Simulation summary

Nitrogen at the carbon position in Ge<sub>5</sub>Si<sub>2</sub>C (Cmm2, orthorhombic) (1 of 4 replaced) was studied in HSE06 (remark: doubtful: it includes the strain energy of another functional's geometry), where its substitution energy equals 0.24 eV.
Within r2SCAN+rVV10, iron at the aluminum position (next to 8 Al, 1 Cu, 2 Ti and 1 W) in Ti<sub>2</sub>WCuAl<sub>8</sub> (Amm2, orthorhombic) (1 of 24 replaced) (remark: doubtful: it includes the strain energy of another functional's geometry) is found to have a substitution energy of 0.09 eV.
Within r2SCAN, Cr substituting for V in Ti2VO6 (C222) (1 in 4) is found to have a substitution energy of 1.67 eV.
Within AM05, lead at the aluminum position in Ir<sub>3</sub>RhAl<sub>4</sub> (I4/mmm, tetragonal) (1 of 16 replaced) (remark: doubtful: it includes the strain energy of another functional's geometry) is found to have a substitution energy of 4.36 eV.
Hafnium at the tungsten position (site 1 of 2) in W<sub>2</sub>Ru<sub>3</sub>Ir<sub>3</sub> (P-6m2, hexagonal) (1 of 6 replaced) was studied in rMS-RPBEl (remark: doubtful: it includes the strain energy of another functional's geometry), where its substitution energy equals -0.65 eV.
Indium at the tungsten position in hexagonal tungsten monocarbide (1 of 18 replaced) was studied in r2SCAN, where its substitution energy equals 5.77 eV.
Within LDA, As substituting for Ge (next to 1 Ge, 1 Si and 2 Sn) in Sn3Ge3Si4 (Cm) (1 in 9) (remark: doubtful: it includes the strain energy of another functional's geometry) is found to have a substitution energy of 0.44 eV.
Within optB88-vdW, tin at the manganese position in MnNiF<sub>6</sub> (R-3, rhombohedral) (1 of 4 replaced) is found to have a substitution energy of 0.51 eV.
Within r2SCAN+D3(BJ), selenium at the sulfur position (site 1 of 4) in TaSn<sub>3</sub>S<sub>8</sub> (P2/m, monoclinic) (1 of 16 replaced) is found to have a substitution energy of 0.28 eV.
A substitutional iridium impurity in Au (gold) (1 of 27 replaced) was studied in PBEsol (remark: doubtful), where its substitution energy equals 1.19 eV.
Within WC, yttrium at the zirconium position in LiZrPdAl (F-43m, cubic) (1 of 8 replaced) (remark: doubtful: it includes the strain energy of another functional's geometry) is found to have a substitution energy of 0.39 eV.
Fluorine at the oxygen position in GaAlO<sub>2</sub> (R-3m, rhombohedral) (1 of 14 replaced) was studied in PBEsol, where its substitution energy equals 0.03 eV.
Bismuth at the sulfur position (site 1 of 2) in SrCa<sub>5</sub>S<sub>6</sub> (C2/m, monoclinic) (1 of 18 replaced) was studied in SCAN+rVV10 (remark: doubtful: it includes the strain energy of another functional's geometry), where its substitution energy equals 5.32 eV.
Within PBEsol, germanium at the platinum position in Pt<sub>2</sub>Si<sub>3</sub> (P6<sub>3</sub>/mmc, hexagonal) (1 of 12 replaced) (remark: doubtful) is found to have a substitution energy of 2.34 eV.
Within PET-OMat-S (machine-learned potential), gallium at the nickel position (next to 2 Ag, 4 Cu, 4 Ni and 2 Sn) in Ni<sub>8</sub>AgCu<sub>4</sub>Sn<sub>3</sub> (Pmmm, orthorhombic) (1 of 16 replaced) is found to have a substitution energy of 0.06 eV.
Bismuth at the tellurium position (site 2 of 2) in TaTe<sub>2</sub>H (R3m, rhombohedral) (1 of 32 replaced) was studied in rVV10, where its substitution energy equals 1.59 eV.